Computed values

1. Cd4GeSiO8 (space group P2/m), +0.8% biaxial strain in the (010) plane: HSE06 calculated smallest valence-to-conduction band gap at the same k-point 2.313 eV